Simulation summary

Crystal; Symmetry; Case; Theory; Result
ordered Sn0.5Ge0.5Sb4S7; P2/m; -; rev-vdW-DF2; mean distance from the S site to its first shell of neighbours 2.792 Å
cubic CsMnF3; Pm-3m; on the lattice of CsCdF3; PBE+U; "Poisson's ratio (Hill average) 0.249; longitudinal speed of sound in a polycrystal 3.766 km/s; transverse speed of sound in a polycrystal 2.178 km/s; elastic Debye temperature 269.8 K"